First-principles data

Formula; Space group; Functional; Bulk modulus B [GPa]
La2IrAuC; P4/mmm; DFT-r2SCAN; 108
La2FeSi3; Fmmm; DFT-r2SCAN; 89
Sb8Se9; R-3m; r²SCAN+rVV10; 35
C7H3OClF2; P-1; r²SCAN+rVV10; 13
ScPdAgIn; F-43m; DFT-r2SCAN; 113
NiRh6Al5; Cmmm; DFT-r2SCAN; 215
LaMgTl; P-62m; DFT-r2SCAN; 51
BaAg2Al5; Immm; DFT-r2SCAN; 71